DFT results

Task: estimate the HSE03 result for AuMnTiHf [P4mm, No. 99] (lattice parameters set to HfTiMnNi values).
Answer: theoretical E_g 0.00 eV

Q: What does HSE06 hybrid DFT give for Pt3Ru2 [R-3m, No. 166]?
A: The theoretical E_g is 0.00 eV.

Task: estimate the HSE06 hybrid DFT result for W4TeSe7 [Cm, No. 8].
Answer: theoretical E_g 1.44 eV

Task: estimate the HLE17 result for cubic antiperovskite SnSr3O (remark: doubtful: the gap is so narrow that the bands may be crossed or inverted).
Answer: theoretical E_g 0.10 eV